Calculated properties

GaAs (F-43m) with Mg on 3.7% of the Ga sites (8.1×10²⁰ cm⁻³), periodic array of neutral dopants, at the undoped r2SCAN lattice, no spin-orbit coupling by DFT (r2SCAN) (remark: not checked against measurements) -> number of free holes per dopant atom 1